{"formula": "CaYPt4Sn2", "sg": "No. 187", "xc": "HSE06", "electronic DOS in a window of about ±0.4 eV centered on the Fermi energy [states/eV per atom]": 0.418}
{"formula": "silver tetrathioarsenate (Ag3AsS4)", "sg": "No. 121", "case": "(1 0 0) face, slab thickness = 8.4 Å", "xc": "r²SCAN", "ionization potential [eV]": 5.99}
{"formula": "Zr2TiSn", "sg": "P4/mmm", "case": "Ta substituting for Zr, 1 in 16", "xc": "r²SCAN", "energy of substitution [eV]": 0.62}
{"formula": "SnGeC2", "sg": "No. 38", "xc": "vdW-DF3-opt1", "remark": "doubtful: the gap is so narrow that the bands may be crossed or inverted", "computed band-gap energy [eV]": 0.11}